DFT results

crystal	space group	case	theory	remark	result	measured
hcp La	P63/mmc, No. 194	+0.8% biaxial strain in the (0001) plane	revPBE+D3(BJ)	-	calculated energy gap 0.00 eV	unstrained La (fcc, Fm-3m): band gap = 0 eV (a metal, no gap)
Ti4CrMoN6	C2/m, No. 12	+3.6% uniaxial strain along [100]	CHGNet 0.3.0 (machine-learned potential)	-	strain energy E_s 4.166 meV per atom; applied uniaxial stress (σ > 0 for tension) 4.098 GPa	-
B2 CoFe	Pm-3m	-3% biaxial strain in the (001) plane, other dimensions held	GGA-PBEsol	doubtful	strain energy E_s 31.34 meV per atom	-
CdHg3S3Te	P3m1	-	Stillinger-Weber (force field)	-	cell volume per atom 26.9 Å3/atom	-
NaLiBi2O6	R3, No. 146	-	SevenNet-l3i5 (machine-learned potential)	without LO-TO splitting	highest optical phonon frequency at Γ 592 cm^-1	-
GeCSi6	R3, No. 146	-1% biaxial strain in the (0001) plane	r²SCAN	-	cell volume per atom 15.9 Å3/atom	-
Fe2PtPd	Cmmm	-	WC	-	electronic DOS in a window of about ±0.2 eV centered on the Fermi energy 0.638 states/eV per atom; average electron speed at the Fermi level 4.456 10⁵ m/s; spin polarisation in the vicinity of the Fermi level -45.24 %; maximum local spin moment 2.932 Bohr magnetons	-
Ge5Si3	Cm	+1.5% uniaxial strain along [100]	Tersoff (force field)	-	strain energy E_s 2.361 meV per atom; applied uniaxial stress (σ > 0 for tension) 2.327 GPa	-